Computed values

mBEEF run on YZr3 [P6_3/mmc], (0001) face, 7.8 Å film finished: work function = 3.92 eV
HSE06 run on Mg5PdCu4 [P4/mmm], (110) surface, 4.4 Å film finished: work function = 3.58 eV
SOGGA run on BaSrCuGe, (11-20)-oriented slab, about 9 Å thick (on the ordered crystal's own axes), with Li for the outermost Ba finished: work function = 3.05 eV
HSE06+D3(BJ) run on ZrTe2 [P63mc], sheet, 2 layers (remark: doubtful: the result may have an error that comes from the set-up or the analysis) finished: work function = 4.90 eV
PBEsol run on PdAgS4 [P2/c], (010) face, 3.9 Å film finished: work function = 5.18 eV
r²SCAN run on silver fluoride (AgF) [P6_3/mmc], (10-10) face, 13.2 Å film finished: work function = 5.33 eV
LDA run on RhNi4 [I4/m], (110) surface, 4.0 Å film finished: work function = 4.30 eV
r²SCAN run on Ba2MnO4 [I4/mmm], (001) face, 13.1 Å film (remark: not the ground state) finished: work function = 2.87 eV
LDA run on Zr3TiAs4 [P3m1], (11-20) face, 3.7 Å film finished: work function = 4.80 eV
HSE03 run on TaAl [I4_1/amd], (001) face, 10.7 Å film finished: work function = 4.09 eV
r²SCAN run on perovskite calcium iridate, (001) face, 5.3 Å film finished: work function = 4.70 eV
r2SCAN+D3(BJ) run on TaMoS2Se2 [P2/m], sheet, 2 layers finished: work function = 5.63 eV
PBEsol run on Ti2TaBi, (110)-oriented slab, about 12 Å thick finished: work function = 4.22 eV
PBEsol run on BaRhIn2, (001)-oriented slab, about 8 Å thick finished: work function = 3.64 eV
optB88-vdW run on LaPdNiGe2 [P4/nmm], (100) face, 8.4 Å film finished: work function = 3.81 eV
r²SCAN run on Mg3Sc3Pd2Au [P-62m], (10-10) surface, 18.7 Å film finished: work function = 3.42 eV